Task: estimate the PET-MAD-S 1.6 (machine-learned potential) result for rhombohedral S6 Sn7 Te1 [R-3m, #166] (remark: without LO-TO splitting).
Answer: highest-frequency Γ mode without LO–TO splitting 208 1/cm

Task: estimate the B1WC result for monoclinic Cl1 Fe1 O1 [P2/c, #13] (same cell size and shape as FeOBr).
Answer: net magnetization 0.0 μB per atom

Q: What does LDA give for hexagonal Co5 Cu2 Ru1 [P-6m2, #187] (remark: doubtful: it includes the strain energy of another functional's geometry)?
A: The heat of formation is 0.2 eV atom⁻¹.

Q: What does AM05 give for orthorhombic O1 Pb1 Zr3 [Cmcm, #63]?
A: The density of states N(E) averaged over approximately E_F ± 0.2 eV is 0.744 states/eV per atom.